Computed values

According to r²SCAN + spin-orbit coupling, holes in Li₃AuS₂ [Ibam, #72] has a 900 K Seebeck coefficient when doped to 1e+18 carriers per cubic centimeter of 667 uV/K, a 900 K Seebeck coefficient when doped to 1e+19 carriers per cubic centimeter of 469 uV/K, a 900 K Seebeck coefficient when doped to 1e+20 carriers per cubic centimeter of 278 uV/K and a 900 K Seebeck coefficient when doped to 1e+21 carriers per cubic centimeter of 108 uV/K.
At the HSE06 + spin-orbit coupling level, electrons in AgCu2PS4 [I-42m] shows a 900 K Seebeck coefficient when doped to 1e+18 carriers per cubic centimeter of -644 uV/K, a 900 K Seebeck coefficient when doped to 1e+19 carriers per cubic centimeter of -450 uV/K, a 900 K Seebeck coefficient when doped to 1e+20 carriers per cubic centimeter of -277 uV/K and a 900 K Seebeck coefficient when doped to 1e+21 carriers per cubic centimeter of -144 uV/K.